Task: estimate the DFT (PBEsol) result for a neutral O interstitial in cubic Ti6Ir7Al16 (space group Fm-3m) (relative to the pure elements, supercell of 29 atoms) (remark: doubtful).
Answer: formation energy E_f -5.02 eV